| formula | space group | functional | mean atomic volume [Å³/atom] |
|---|---|---|---|
| InB4N5 | I-4m2, #119 | GFN1-xTB (tight binding) | 7.9 |